Computed values

hybrid DFT (HSE06) gives a Be substitutional on Si (BeSi) in 4H-SiC (Si_h site, net magnetic moment 2 μB when the charge is 0 and 1 μB when it is -1) (remark: the spin is unsure) a mass-weighted structural difference ΔQ = (Σ m$_{i}$ ΔR_i²)^½ between charge states 0 and -1 of 0.95 amu^½ Å and a peak atomic displacement for the 0/-1 charge-state pair of 0.21 Å.